Simulation summary

With r2SCAN+U, we obtain for Y2Mn2O5 (Cm, monoclinic) a largest local moment of 4.10 Bohr magnetons, a Js of 0.00 T and an energy gain of the FM state over the most stable alternative spin configuration of -41 meV per magnetic atom. With r2SCAN with spin-orbit coupling in second variation, we obtain for Cr3S4 (I41/amd, tetragonal) a r2SCAN m_orb at the site with the largest local moment of -0.026 Bohr magnetons. Calculations on SrY3HfN5 (R3m, rhombohedral) with r2SCAN yield a volume of 14.6 Å³ per atom. With r2SCAN, we obtain for ThMn12-type YFe12 (I4/mmm) a net magnetic moment μ of 2.35 μB per atom. Calculations on W2MoN6 (R32, rhombohedral) with r2SCAN yield a modulus of elasticity in shear of 233 GPa and an elastic modulus of 577 GPa. Calculations on Rh2OS2 (P-3c1, trigonal) with r2SCAN+rVV10 yield a net magnetic moment μ of 0.00 μB per atom. With r2SCAN, we obtain for Lu3Ni3Bi4 (I-43d, cubic) a modulus of elasticity in shear of 24 GPa and an elastic modulus of 65 GPa. Calculations on La2Mg2Te5 (P42/nmc) with r2SCAN+rVV10 yield a D_calc of 5.13 g/cm3, a ΔE vs. competing phases of 33 meV/atom and a cohesive energy of 4.21 eV per atom.